DFT results

With DFT-r2SCAN, we obtain for Hf3Zn3N (Fd-3m) an atomic volume of 15.2 Å^3/atom.

With isotropic Eliashberg theory in PBEsol, we obtain for La2Pt8As (Amm2) an isotropic Migdal–Eliashberg critical temperature of 0.0 K.

Calculations on barium ditelluride (I4/mcm) with DFT-r2SCAN yield a κ_lat along the a axis at 300 K from the phonon Boltzmann equation in r2SCAN of 1.43 W m-1 K-1, a r2SCAN lattice thermal conductivity κL in the b direction at 300 K from the phonon Boltzmann equation of 1.43 W m-1 K-1, a lattice thermal conductivity along the c axis at 300 K (BTE, r2SCAN) of 1.40 W m-1 K-1, a mean free path above which phonons carry half of the heat at 300 K (Boltzmann transport, r²SCAN) of 9.4 nm, a lattice contribution to the thermal conductivity at 300 K (directional average, single isotope per element, r2SCAN + BTE) of 1.43 W m-1 K-1 and a τ_4ph⁻¹/τ_tot⁻¹ for heat-carrying modes (r2SCAN-BTE, T = 300 K) of 9.0 %.

With a calculation of effective masses (r2SCAN on HSE06's structure, without spin-orbit coupling), we obtain for K2Nb3Br9 (C2/m) a splitting between the top two valence bands at the VBM of 0.89 eV.

Calculations on NaGeIO6 (P312) with DFT-r2SCAN yield a κ_lat along the a axis at 300 K from the phonon Boltzmann equation in r2SCAN of 15.82 W m-1 K-1, a r2SCAN lattice thermal conductivity κL in the b direction at 300 K from the phonon Boltzmann equation of 15.82 W m-1 K-1, a lattice thermal conductivity along the c axis at 300 K (BTE, r2SCAN) of 1.72 W m-1 K-1, a mean free path above which phonons carry half of the heat at 300 K (Boltzmann transport, r²SCAN) of 39.2 nm, a lattice contribution to the thermal conductivity at 300 K (directional average, single isotope per element, r2SCAN + BTE) of 11.25 W m-1 K-1 and a τ_4ph⁻¹/τ_tot⁻¹ for heat-carrying modes (r2SCAN-BTE, T = 300 K) of 9.6 %.

Calculations on LiNi3O4 (C2/m) with DFT-HSE06 yield a frequency of the highest optical mode at Γ calculated with the HSE06 hybrid functional, neglecting LO–TO splitting of 592 cm-1, an IR intensity of the strongest mode (HSE06) of 843 km/mol per formula unit, a ΣI_IR/V (all modes, HSE06) of 66.51 km/mol per Å³, a strongest IR line intensity normalized to the sum of all IR intensities, calculated with HSE06 of 18 % and a HSE06 frequency of the most intense IR mode of 424 cm-1.

With r2SCAN+rVV10, we obtain for Ag2HgSnTeSe3 (Cm) an atomic volume of 28.9 Å^3/atom.

With DFT-r2SCAN, we obtain for Nd3ScO6 (R-3) a G of 54 GPa and an E-modulus of 145 GPa.